formula  system  functional  remark  stable charge with the Fermi level at the VBM of monolayer WSe2 [e]  stable charge with the Fermi level at the CBM of monolayer WSe2 [e]
Se vacancy with added 2 F near the interface of amorphous Al2O3 on monolayer WSe2  1.6 Å from interface 1 in monolayer WSe2  HSE06+D3(BJ)  one site in one model; shallow levels aren't counted; the passivant doesn't stay bonded at the defect; includes a wider rearrangement of the stack  0.00  -3
W_Hf near the a-HfO2/monolayer WSe2 interface  d = 2.7 Å from interface 1 into a-HfO2, local coordination 7 × O  HSE06+D3(BJ)  one site in one model; shallow levels aren't counted  2  0.00